First-principles data

Task: estimate the PBEsol on r2SCAN geometries result for one impact of a neutral 25 eV Ar atom on β-Si3N4 (0001) surface with NH2 and NH coverages of 6.0 and 6.0 nm⁻², loaded with 5.3 nm⁻² HCl (normal impact, aimed 0.1 Å from the top Si atom, perpendicular distances of the path 1.22 Å to H 4.1 Å above the top and 0.33 Å to H 3.1 Å above the top, slab temperature 0 K, at the largest force on the projectile) (remark: not checked against measurements; one trajectory, not a mean).
Answer: potential energy (relative to the slab at rest and the projectile far away) 5.57 eV